First-principles data

Compound & Space group & Case & Theory & Remark & Formation enthalpy [eV/atom] & observed \\
\hline
Pd13Si2 & P-1 & - & WC & doubtful: it includes the strain energy of another functional's geometry & -0.30 & - \\
GaIn2Hg3Te3I3 & P31m & - & HSE06+D3(BJ) & - & -0.47 & - \\
TiIrZnGa & F-43m & - & r2SCAN & - & -0.57 & - \\
GaCrS3 & Cmc21 & - & rev-vdW-DF2 & - & -0.79 & - \\
Pt3PdS8 & R-3m & - & LDA & doubtful: it includes the strain energy of another functional's geometry & -0.47 & - \\
SnZr2Hf2S10 & C2/m & - & r2SCAN+D3(BJ) & - & -1.61 & - \\
LaY5Al4 & P4/mmm & - & PET-OMat-S (machine-learned potential) & - & -0.34 & - \\
TaSnPtS6 & Cm & sheet, 1 layer & SOGGA & doubtful: it includes the strain energy of another functional's geometry & -0.56 & - \\
NbB2 & P63/mmc & - & RPA@r2SCAN & - & -0.67 & NbB2 (P6/mmm): formation enthalpy -251 kJ/mol (298 K) \\
AlBa2SiP & P21/m & - & MACE-MPA-0 (machine-learned potential) & - & -0.62 & - \\
ordered Hf0.5Zr0.5STe & Cm & ultrathin sheet, 1L & LDA & doubtful: it includes the strain energy of another functional's geometry & -1.20 & - \\
Cu3Ni & Pmmn & - & LDA & doubtful: it includes the strain energy of another functional's geometry & 0.05 & - \\
ordered Cd0.75Zn0.25Te & Pmc21 & - & r2SCAN+rVV10 & - & -0.51 & - \\
NiNb2Si2 & Immm & - & HSE06 & - & -0.83 & - \\
Os2RuP12 & P-1 & - & PBEsol & - & -0.47 & - \\
ordered In0.6Al0.4P0.2Sb0.8 & R3m & - & HSE06 & doubtful: it includes the strain energy of another functional's geometry & -0.25 & - \\
La4Mg3Ge & P4/mmm & - & r2SCAN+SOC & doubtful: it includes the strain energy of another functional's geometry & -0.31 & - \\
Au3Ba6SbAs2 & Immm & - & r2SCAN+D4 & - & -1.11 & - \\
ordered Mg0.5Zn0.5Te & Pnma & - & PBEsol & - & -0.50 & - \\
Pt2TaMg & P4/mmm & - & LDA & doubtful: it includes the strain energy of another functional's geometry & -0.77 & - \\
WTaB & P4/mbm & - & r2SCAN & - & -0.47 & - \\
Zn3BeSe2S2 & Cmm2 & - & HSE06 & - & -0.93 & - \\
ZnPtSr2 & P21/m & - & r2SCAN+SOC & - & -0.62 & - \\
ordered NbRhAs0.25P0.75 & Pm & - & RPA@r2SCAN & - & -0.86 & - \\